Calculated properties

| Formula | Case | Method | Remark | Shortest Si-Co bond distance [Å] | Largest bond length d(Si–Co) [Å] | Si-Si bond length (min) [Å] | Length of the longest silicon–silicon bond [Å] | Distance from surface Si to the bonded Cl atom of the adsorbate [Å] |
|---|---|---|---|---|---|---|---|---|
| clean Si-Co-Si trilayer-terminated CoSi$_{2}$(111) | surface Si atom (bonded to 3 Co and 3 Si, and to Cl of the adsorbate; level with the adsorbate-free surface's top heavy atom) beside reacted SiH3Cl (split into SiH3 (on Co and Si) and Cl (on Co and Si)), coverage 0.91 per nm² | r2SCAN+rVV10 | other products may be lower | 2.20 | 2.31 | 2.58 | 2.60 | 2.19 |